ZnMnTi2O6 [#146]
functional: derived from the RPA on the spins' coupling (on r2SCAN+U's orbitals)
remark: too small to rank the orders
lead of the best antiparallel order over parallel spins by the RPA: 2.8 meV per magnetic atom

BaAg2MnV2O8 [#147]
functional: derived from the RPA on the spins' coupling (on r2SCAN+U's orbitals)
remark: too small to rank the orders
lead of the best antiparallel order over parallel spins by the RPA: 0.0 meV per magnetic atom

Mn2FeSbO6 [#146]
functional: derived from the RPA on the spins' coupling (on r2SCAN+U's orbitals)
lead of the best antiparallel order over parallel spins by the RPA: 88 meV per magnetic atom

MnAl2Te4 [#121]
functional: derived from the RPA on the spins' coupling (on r2SCAN+U's orbitals)
remark: too small to rank the orders
lead of the best antiparallel order over parallel spins by the RPA: 2 meV per magnetic atom

Y2MnFeO6 [#14]
functional: derived from the RPA on the spins' coupling (on r2SCAN+U's orbitals)
lead of the best antiparallel order over parallel spins by the RPA: 69 meV per magnetic atom

cubic double perovskite Sr2CrSbO6
functional: derived from the RPA on the spins' coupling (on r2SCAN+U's orbitals)
lead of the best antiparallel order over parallel spins by the RPA: 6 meV per magnetic atom

SrV2O5 [#59]
functional: derived from the RPA on the spins' coupling (on r2SCAN+U's orbitals)
lead of the best antiparallel order over parallel spins by the RPA: 16 meV per magnetic atom

Ti2V4O9 [#165]
functional: derived from the RPA on the spins' coupling (on r2SCAN+U's orbitals)
lead of the best antiparallel order over parallel spins by the RPA: 92 meV per magnetic atom

Ba2NiUO6 [Fm-3m]
functional: derived from the RPA on the spins' coupling (on r2SCAN+U's orbitals)
remark: too small to rank the orders
lead of the best antiparallel order over parallel spins by the RPA: -2 meV per magnetic atom

Cu2NiSiO5 [#12]
functional: derived from the RPA on the spins' coupling (on r2SCAN+U's orbitals)
lead of the best antiparallel order over parallel spins by the RPA: 2 meV per magnetic atom

KFe4Si3O12 [#1]
functional: derived from the RPA on the spins' coupling (on r2SCAN+U's orbitals)
lead of the best antiparallel order over parallel spins by the RPA: 65 meV per magnetic atom

RaCaFe4O7 [#9]
functional: derived from the RPA on the spins' coupling (on r2SCAN+U's orbitals)
lead of the best antiparallel order over parallel spins by the RPA: 141 meV per magnetic atom